{"formula": "ZrCr6P4", "sg": "P-6m2, No. 187", "case": "neutral C_i defect, 33-atom cell", "xc": "r2SCAN meta-GGA", "maximum change in position of a host atom [Å]": 0.218}
{"formula": "YCu4(001)", "sg": "I4/mmm, No. 139", "case": "6.7 Å film", "xc": "r2SCAN meta-GGA", "avg. NN distance rNN [Å]": 2.441, "film thickness t from the outermost nuclear positions [Å]": 4.529, "shortest interatomic distance [Å]": 2.346}